Simulation summary

[isotropic Eliashberg theory in r2SCAN] L10 ZnPd: superconducting temperature by isotropic Eliashberg theory in r2SCAN, with any correction for spin-orbit coupling = 0.0 K
[isotropic Eliashberg theory in r2SCAN] Mo3V2TiB4 (Amm2): superconducting temperature by isotropic Eliashberg theory in r2SCAN, with any correction for spin-orbit coupling = 0.0 K
[isotropic Eliashberg theory in r2SCAN] niobium germanium carbide MAX phase (P6_3/mmc): superconducting temperature by isotropic Eliashberg theory in r2SCAN, with any correction for spin-orbit coupling = 0.4 K
[isotropic Eliashberg theory in r2SCAN] TiMo2B2 (P4/mbm): superconducting temperature by isotropic Eliashberg theory in r2SCAN, with any correction for spin-orbit coupling = 0.0 K
[isotropic Eliashberg theory in r2SCAN] ZrY4N5 (I4/m): superconducting temperature by isotropic Eliashberg theory in r2SCAN, with any correction for spin-orbit coupling = 0.2 K
[isotropic Eliashberg theory in r2SCAN] Ga2Y6N (Fm-3m): superconducting temperature by isotropic Eliashberg theory in r2SCAN, with any correction for spin-orbit coupling = 0.9 K
[isotropic Eliashberg theory in r2SCAN] Sr2Pd7ZnP3 (I-4m2): superconducting temperature by isotropic Eliashberg theory in r2SCAN, with any correction for spin-orbit coupling = 0.0 K
[isotropic Eliashberg theory in r2SCAN] ZnNi2Sc2 (P4/m), spin-orbit: if heavy: superconducting temperature by isotropic Eliashberg theory in r2SCAN, with any correction for spin-orbit coupling = 1.3 K